Simulation summary

Task: estimate the r2SCAN+D4 result for a sheet of Bi2Sb2Se3Te3 in C2/m (1 layer).
Answer: cleavage energy Ecl 0.25 J/m^2

Q: What does PET-OMat-S+D3(BJ) (machine-learned potential) give for a sheet of Hf2SnS3Se3 in Cm (2 layers)?
A: The cleavage energy Ecl is 0.40 J/m^2.

Task: estimate the PBE+D3(BJ) result for an ultrathin sheet of indium zinc sulfide in P6₃mc (2 layers).
Answer: cleavage energy Ecl 0.66 J/m^2

Task: estimate the PBE+D3(BJ) result for an ultrathin sheet of ordered Hf₀.₅Zr₀.₅Se₂ in C2/m (1 layer).
Answer: cleavage energy Ecl 0.44 J/m^2

Q: What does PBE+D3(BJ) give for an ultrathin sheet of ordered GaTe₀.₅Se₀.₅ in R3m (1 layer)?
A: The cleavage energy Ecl is 0.32 J/m^2.

Q: What does DFT (LDA) give for an ultrathin sheet of Sn₂MoS₆ in R3̄ (1 layer) (remark: doubtful: the cells may differ in a second way, such as a distortion that only some of them made, so their differences needn't come from the stated change)?
A: The cleavage energy Ecl is 0.26 J/m^2.

Q: What does MACE-MPA-0+D3(BJ) (machine-learned potential) give for an ultrathin sheet of WSSe in R3m (3 layers)?
A: The cleavage energy Ecl is 0.54 J/m^2.

Q: What does r2SCAN+D3(BJ) give for an ultrathin sheet of gallium(II) telluride in R3m (1 layer)?
A: The cleavage energy Ecl is 0.25 J/m^2.

Q: What does PET-OMAD-S+D3(BJ) (machine-learned potential) give for a sheet of ZrSSe in C2/m (1 layer)?
A: The cleavage energy Ecl is 0.71 J/m^2.

Task: estimate the PBE+D3(BJ) result for an ultrathin sheet of ordered In₀.₅Ga₀.₅Se in R3m (1 layer).
Answer: cleavage energy Ecl 0.30 J/m^2

Q: What does PBE+D3(BJ) give for an ultrathin sheet of SnNbS₂Se₂ in Pm (2 layers)?
A: The cleavage energy Ecl is 0.41 J/m^2.

Task: estimate the PET-MAD-S 1.6+D3(BJ) (machine-learned potential) result for an ultrathin sheet of molybdenum sulfoselenide in P3̄m1 (2 layers).
Answer: cleavage energy Ecl 0.48 J/m^2

Task: estimate the PET-OMat-S+D3(BJ) (machine-learned potential) result for an ultrathin sheet of GaInSSe in R3m (4 layers).
Answer: cleavage energy Ecl 0.30 J/m^2

Task: estimate the PBE+D3(BJ) result for an ultrathin sheet of ordered W₀.₅Mo₀.₅Se₂ in Pmmn (2 layers).
Answer: cleavage energy Ecl 0.59 J/m^2

Task: estimate the PBE+D3(BJ) result for an ultrathin sheet of GeSSe in P2/m (2 layers).
Answer: cleavage energy Ecl 0.37 J/m^2

Q: What does optB88-vdW give for an ultrathin sheet of ordered WSe₀.₅Te₁.₅ in Pm (3 layers)?
A: The cleavage energy Ecl is 0.46 J/m^2.